{"formula": "free-standing HfO2 slab (parent phase: tetragonal P42/nmc, orientation: (112), cation layers: 8)", "case": "Miller indices based on a 3.6 × 3.6 × 5.2 Å unit cell, each surface carrying 3 extra O in peroxide form per 36 Å² cell", "xc": "r²SCAN+rVV10", "remark": "not checked against measurements; the bare film is only metastable; it may have no barrier to the lower form; only metastable", "energy change from the bare film (per O added as a peroxide, taking up O2, negative if favorable) [eV]": 0.207, "change in ionisation energy from the bare film (from the bulk band edge, mean of both faces) [eV]": 2.61}
{"formula": "otherwise H-covered GaN(0001)", "case": "reaction GeH4(g) + NH2* → NH(GeH3)* + H2(g) (exchange with a surface group; the two bonds swap partners) at a surface Ga atom, H on three top atoms in four, a neighbouring Ga bears H, 1.05 nm² cell", "xc": "r²SCAN+rVV10", "remark": "the surface rearranged as it relaxed", "zero-point correction to the activation barrier (from an intermediate) [eV]": -0.16, "zero-point correction to the transition-state energy (relative to the separated reactants) [eV]": -0.09, "zero-point correction to the adsorption energy before reaction [eV]": 0.04, "zero-point correction to the reaction energy (from the separated reactants to the separated products) [eV]": -0.20}
{"formula": "wurtzite-phase Al0.75Y0.25N (0001) layer between two grounded Co (0001) contacts", "case": "8-cation-layer film, minority cations ordered in zigzag chains, hcp-Co electrodes strained to the film lattice, monodomain model with sharp interfaces", "xc": "RPBE on r²SCAN+rVV10 geometries", "remark": "the same calculation in r2SCAN+rVV10 missed its lab check; includes any change in the interface's bonding", "change in the electron barrier on polarization switching (pointing away from the electrode minus toward it) [eV]": -0.25}
{"formula": "InGaZnO4", "sg": "P2/m", "case": "vanadium (V, which isn't a vacancy) on Ga's site, Ga and Zn ordered in rows, charge 0, spin 1, about Cs symmetry, nucleus: O with 1 Ga at 1.88 Å, 1 V at 1.93 Å and 1 Zn at 2.00 Å, 1.93 Å from the atom with the most spin, mean of 2 alike", "xc": "HSE06", "net p spin on the atom (in its PAW sphere) [electrons]": 0.002}